According to EAM (force field), Ta2WMo2 in Cm has a lowest ω$_{opt}$(Γ) (< 0 if imaginary) of 91.14 1/cm.
At the SCC-DFTB (tight binding) level, a neutral native Si interstitial ($\mathrm{Si_{i}}$) in elemental silicon-III (32-atom supercell) shows a calculated electronic gap between occupied and empty levels of 0.000 eV.